Q: What does B1WC give for Al2As3Ga3PSb [No. 5] (remark: doubtful: it includes the strain energy of another functional's geometry)?
A: The alloy formation enthalpy from the Imm2 parent compounds Ga3Al2P4Sb and Ga3Al2As4Sb is 3.226 meV per atom.

Task: estimate the r2SCAN result for Al2AsGa3P3Sb [No. 5].
Answer: alloy formation enthalpy from the Imm2 parent compounds Ga3Al2P4Sb and Ga3Al2As4Sb 2.819 meV per atom